Simulation summary

Compound	Space group	Case	Functional	Result
Al2CuNiLa (100)	P4/nmm, No. 129	t_film = 10.6 Å	optB86b-vdW	density of states N(E) averaged over approximately E_F ± 0.2 eV 0.822 states/eV per atom
GaZnNi2Sc4 (10-10)	R-3m, No. 166	t_film = 6.6 Å	DFT-r2SCAN	density of states N(E) averaged over approximately E_F ± 0.2 eV 0.673 states/eV per atom
CoTiO3	R-3	(0001) surface, 18.4 Å film	DFT-PBEsol	density of states N(E) averaged over approximately E_F ± 0.2 eV 0.687 states/eV per atom; spin polarization P close to the Fermi level -100 %; maximum site-projected spin moment 2.537 μB
Sr3Mg2Al4	C2/m	-	DFT-HSE06	density of states N(E) averaged over approximately E_F ± 0.2 eV 0.446 states/eV per atom
AlPtCaSr (11-20)	R3m, No. 160	t_film = 10.8 Å	TM	density of states N(E) averaged over approximately E_F ± 0.2 eV 0.809 states/eV per atom
Cu3Ag2Co (11-20)	P-3m1, No. 164	t_film = 8.0 Å	DFT-PBEsol	density of states N(E) averaged over approximately E_F ± 0.2 eV 0.626 states/eV per atom; spin polarization P close to the Fermi level -37.89 %; maximum site-projected spin moment 1.796 μB
Cu5Au (10-10)	P-62m, No. 189	t_film = 11.7 Å	r2SCAN+SOC	density of states N(E) averaged over approximately E_F ± 0.2 eV 0.277 states/eV per atom
Ni5Fe4Mn	P4/m, No. 83	-	DFT-PBEsol	density of states N(E) averaged over approximately E_F ± 0.2 eV 0.941 states/eV per atom; spin polarization P close to the Fermi level 10.87 %; maximum site-projected spin moment 2.510 μB